DFT results

compound	symmetry	functional	result
C5H18N2O21Se6V3	P1, No. 1	r²SCAN+U+rVV10	N 2p electron count per atom (filled states) 3.5; occupied N 2p band center relative to the valence band maximum -8.32 eV; H 1s electron count per atom (filled states) 0.5; occupied H 1s band center relative to the valence band maximum -6.66 eV; V 3d electron count per atom (filled states) 3.0; occupied V 3d band center relative to the valence band maximum -3.04 eV
SrLaAu2Ge2	Imm2, No. 44	r²SCAN	Ge 4s electron count per atom (filled states) 1.6; band center ε_4s − E_F of occupied Ge states -8.36 eV; Ge 4p electron count per atom (filled states) 3.4; band center ε_4p − E_F of occupied Ge states -2.26 eV
Zr5FeSb3	P6_3/mcm, No. 193	r²SCAN	Zr 4d electron count per atom (filled states) 3.3; band center ε_4d − E_F of occupied Zr states -1.99 eV; Fe 3d electron count per atom (filled states) 6.7; band center ε_3d − E_F of occupied Fe states -2.23 eV; Sb 5s electron count per atom (filled states) 1.5; band center ε_5s − E_F of occupied Sb states -10.30 eV
Ti4AlSi7	I-4m2, No. 119	r²SCAN	Ti 3d electron count per atom (filled states) 3.2; band center ε_3d − E_F of occupied Ti states -2.19 eV; Al 3p electron count per atom (filled states) 2.1; band center ε_3p − E_F of occupied Al states -4.64 eV; Si 3p electron count per atom (filled states) 2.8; band center ε_3p − E_F of occupied Si states -4.15 eV
NaMgAsTe3	P2_1/m, No. 11	r²SCAN+rVV10	As 4s electron count per atom (filled states) 1.9; occupied As 4s band center relative to the valence band maximum -10.20 eV; As 4p electron count per atom (filled states) 2.9; occupied As 4p band center relative to the valence band maximum -3.54 eV; Te 5s electron count per atom (filled states) 1.9; occupied Te 5s band center relative to the valence band maximum -10.41 eV
PdPtB	Pmn21	r²SCAN	Pd 4d electron count per atom (filled states) 9.2; band center ε_4d − E_F of occupied Pd states -3.25 eV; Pt 5d electron count per atom (filled states) 8.9; band center ε_5d − E_F of occupied Pt states -3.74 eV; B 2p electron count per atom (filled states) 2.4; band center ε_2p − E_F of occupied B states -4.96 eV
LiAg2GaF6	P2_1/c, No. 14	r²SCAN	Ag 4d electron count per atom (filled states) 10; occupied Ag 4d band center relative to the valence band maximum -0.39 eV; Ga 4s electron count per atom (filled states) 0.4; occupied Ga 4s band center relative to the valence band maximum -6.89 eV; Ga 4p electron count per atom (filled states) 0.6; occupied Ga 4p band center relative to the valence band maximum -5.01 eV
CrSnS2	C2/m, No. 12	r²SCAN	Cr 3d electron count per atom (filled states) 4.7; band center ε_3d − E_F of occupied Cr states -2.24 eV; Sn 5s electron count per atom (filled states) 1.7; band center ε_5s − E_F of occupied Sn states -6.44 eV; Sn 5p electron count per atom (filled states) 2.0; S 3p electron count per atom (filled states) 4.7
LiCaCoF6	C2/c, No. 15	r²SCAN+U	Co 3d electron count per atom (filled states) 6.6; occupied Co 3d band center relative to the valence band maximum -4.29 eV; F 2p electron count per atom (filled states) 5.7; occupied F 2p band center relative to the valence band maximum -2.05 eV
Rb3CuCl4	Pmn21	r²SCAN+rVV10	Rb 4p electron count per atom (filled states) 6.0; occupied Rb 4p band center relative to the valence band maximum -10.65 eV; Cu 3d electron count per atom (filled states) 9.8; occupied Cu 3d band center relative to the valence band maximum -0.68 eV; Cl 3p electron count per atom (filled states) 5.8; occupied Cl 3p band center relative to the valence band maximum -3.04 eV
Nb3CrRu2	Cmmm, No. 65	r²SCAN	Nb 4d electron count per atom (filled states) 4.1; band center ε_4d − E_F of occupied Nb states -3.16 eV; Cr 3d electron count per atom (filled states) 5.2; band center ε_3d − E_F of occupied Cr states -1.90 eV; Ru 4d electron count per atom (filled states) 7.2; band center ε_4d − E_F of occupied Ru states -3.48 eV
MgRhAsO6	P-31c	r²SCAN	Rh 4d electron count per atom (filled states) 6.8; occupied Rh 4d band center relative to the valence band maximum -3.82 eV; As 4s electron count per atom (filled states) 0.6; occupied As 4s band center relative to the valence band maximum -9.78 eV; As 4p electron count per atom (filled states) 1.1; occupied As 4p band center relative to the valence band maximum -6.25 eV